model Ru native oxide: disordered RuO2 overlayer on Ru(0001), 3.8 OH per nm², reaction [C6H6N]* + HfCl4 → Cl* + [C6H6N]HfCl3 at a full inhibitor layer of aniline (bound by aniline + OH* → C6H6N* + H2O; 3.8 per nm²), 1.57 nm² periodic slab model by optB88-vdW//r2SCAN+rVV10 (remark: not checked against measurements; its electronic state is in doubt; one patch of a glass that a learned potential made) -> ΔE, separated reactants → separated products 0.97 eV